Simulation summary

r²SCAN+U+rVV10 shifted to the HSE06 gap gives Mn2HgRb3Br9 [P-3m1, trigonal] a n(0) of 1.97, a high-frequency dielectric constant of 3.87, a refractive index n (λ = 589 nm) of 2.12, a Δn (long-wavelength limit) of 0.013, a birefringence Δn at 589 nm of 0.075 and a direct absorption onset at α = 1 μm⁻¹ of 2.24 eV. r²SCAN+rVV10 shifted to the HSE06 gap predicts that FrCmPo2 [R-3m, rhombohedral] has a n(0) of 2.71, a high-frequency dielectric constant of 7.37, a refractive index n (λ = 589 nm) of 3.33, a Δn (long-wavelength limit) of 0.162, a birefringence Δn at 589 nm of 0.404 and a direct absorption onset at α = 1 μm⁻¹ of 1.88 eV. r²SCAN shifted to the HSE06 gap gives Na2SnO3 [C2/m] a n(0) of 1.77, a high-frequency dielectric constant of 3.12, a refractive index n (λ = 589 nm) of 1.80, a Δn (long-wavelength limit) of 0.044, a birefringence Δn at 589 nm of 0.048 and a V_d of 35. r²SCAN shifted to the HSE06 gap predicts that Zr2Y2O7 [P21, monoclinic] has a n(0) of 2.01, a high-frequency dielectric constant of 4.02, a refractive index n (λ = 589 nm) of 2.04, a Δn (long-wavelength limit) of 0.053, a birefringence Δn at 589 nm of 0.057 and a V_d of 42. r²SCAN+rVV10 shifted to the HSE06 gap predicts that NaK2IBr6 [P-1, triclinic] has a n(0) of 2.33, a high-frequency dielectric constant of 5.45, a refractive index n (λ = 589 nm) of 3.05, a Δn (long-wavelength limit) of 1.181, a birefringence Δn at 589 nm of 2.528 and a direct absorption onset at α = 1 μm⁻¹ of 2.47 eV. r²SCAN+rVV10 shifted to the HSE06 gap gives NbF5 [Pmc21, orthorhombic] a n(0) of 1.52, a high-frequency dielectric constant of 2.31, a refractive index n (λ = 589 nm) of 1.53, a Δn (long-wavelength limit) of 0.018, a birefringence Δn at 589 nm of 0.019 and a V_d of 53. r²SCAN+rVV10 shifted to the HSE06 gap gives InSb [P42/mnm, tetragonal] a n(0) of 3.60, a high-frequency dielectric constant of 12.9, a refractive index n (λ = 589 nm) of 4.22, a Δn (long-wavelength limit) of 0.107, a birefringence Δn at 589 nm of 0.058 and a direct absorption onset at α = 1 μm⁻¹ of 0.54 eV. In experiments on InSb (F-43m), the electronic permittivity is 15.68 (300 K). In experiments on InSb (phase not stated), the refractive index is 4 (near the band-gap wavelength). r²SCAN+rVV10 shifted to the HSE06 gap gives NiRb2As2 [Cmcm, orthorhombic] a n(0) of 2.63, a high-frequency dielectric constant of 6.93, a refractive index n (λ = 589 nm) of 3.41, a Δn (long-wavelength limit) of 0.242, a birefringence Δn at 589 nm of 0.589 and a direct absorption onset at α = 1 μm⁻¹ of 1.97 eV. r²SCAN shifted to the HSE06 gap + SOC predicts that YBiAs2O8 [I-4m2, tetragonal] has a n(0) of 1.96, a high-frequency dielectric constant of 3.85, a refractive index n (λ = 589 nm) of 2.01, a Δn (long-wavelength limit) of 0.074, a birefringence Δn at 589 nm of 0.069 and a V_d of 28. r²SCAN shifted to the HSE06 gap predicts that ordered Mg0.8Cd0.2S [I-4m2, tetragonal] has a n(0) of 2.03, a high-frequency dielectric constant of 4.11, a refractive index n (λ = 589 nm) of 2.09, a Δn (long-wavelength limit) of 0.006, a birefringence Δn at 589 nm of 0.006 and a V_d of 21. r²SCAN shifted to the HSE06 gap gives BeAc2BaS5 [I4/mcm, tetragonal] a n(0) of 2.37, a high-frequency dielectric constant of 5.63, a refractive index n (λ = 589 nm) of 2.48, a Δn (long-wavelength limit) of 0.033, a birefringence Δn at 589 nm of 0.038 and a V_d of 17. r²SCAN shifted to the HSE06 gap predicts that CuGeO3 [Pbam, orthorhombic] has a n(0) of 1.83, a high-frequency dielectric constant of 3.35, a refractive index n (λ = 589 nm) of 1.87, a Δn (long-wavelength limit) of 0.153, a birefringence Δn at 589 nm of 0.176 and a V_d of 32. Experiment gives CuGeO3 (Pmma) an electronic permittivity of 3 (along y).